First-principles data

Calculations on orthorhombic Al6CuNiIr2 (Amm2) with PBEsol yield a formation energy of -0.6 eV/atom.
Calculations on trigonal W4ZrSe10 (P-3m1) with r²SCAN+rVV10 yield a formation energy of -0.5 eV/atom.
Calculations on tetragonal CaLi2GeSe4 (I-42m) with r²SCAN yield a formation energy of -1.2 eV/atom.
Calculations on tetragonal TaCrSr2O6 (P4/mbm) (ferromagnetic) with PBEsol yield a formation energy of -2.9 eV/atom.
Calculations on orthorhombic Ag2GeSSe2 (Cmc2_1) with BEEF-vdW yield a formation energy of -0.2 eV/atom.
Calculations on orthorhombic Ni5Rh7 (Pmm2) with N12 (remark: doubtful: it includes the strain energy of another functional's geometry) yield a formation energy of 0.1 eV/atom.
With LDA, we obtain for tetragonal HgPb2S3 (I4/mmm) (remark: doubtful: it includes the strain energy of another functional's geometry) a formation energy of -0.4 eV/atom.
Calculations on Ti2TaMoRh2 (P4mm) with PBEsol yield a formation energy of -0.4 eV/atom.
With r²SCAN-L, we obtain for tetragonal InCuAuNi (P4_222) (remark: doubtful: it includes the strain energy of another functional's geometry) a formation energy of -0.1 eV/atom.
With PBEsol, we obtain for ScPtSi (I41md) a formation energy of -1.0 eV/atom.
With HSE06, we obtain for orthorhombic PtVTa5Sb (Pmm2) a formation energy of -0.3 eV/atom.
Calculations on orthorhombic WMoZrN3 (Imm2) with N12 yield a formation energy of -0.4 eV/atom.